Calculated properties

Crystal  Space group  Theory  RMS Fermi speed [×10⁶ m/s]  Logarithmic average phonon frequency ω_log [meV]  λ-weighted rms phonon frequency √⟨ω²⟩ [meV]  Product λ⟨ω²⟩ of electron-phonon coupling strength and mean-square phonon energy [meV²]  Phonon energy at which the cumulative electron-phonon coupling λ(ω) reaches half its total [meV]  Phonon cutoff energy [meV]
hexagonal Sc2Ru12P7  P-6  r²SCAN  0.21  23  28  370  21  59
hexagonal YHfPd4Al2  P-6m2  PBEsol+SOC  0.49  14  18  120  15  39
orthorhombic ScCoB4  Pbam  GGA-PBEsol  0.29  47  59  1200  50  130
cubic ScRhSb  F-43m  r²SCAN  0.42  16  18  160  18  30
alpha-tungsten diphosphide  -  r²SCAN  0.45  24  29  320  26  61
orthorhombic NdIrIn2  Cmcm  r²SCAN  0.48  9.2  11  65  9.3  21
Ta3C2  R-3m  PBEsol+SOC  0.68  27  45  710  20  85
B2 nickel monosilicide  Pm-3m  r²SCAN  0.83  13  18  160  13  47
CsCl-type CaHg  Pm-3m  PBEsol+SOC  0.71  7.2  11  45  6.0  23
Ti4WIr3  I4/mmm  PBEsol+SOC  0.34  15  20  180  13  43
monoclinic Zr2NiP  P2_1/m  r²SCAN  0.33  20  22  170  19  45